VMn2Sn in Ama2 | MACE-MPA-0 (machine-learned potential) | formation energy 0.03 eV per atom
WS3 in P6/mmm | r2SCAN+rVV10 (remark: doubtful: it includes the strain energy of another functional's geometry) | formation energy -0.09 eV per atom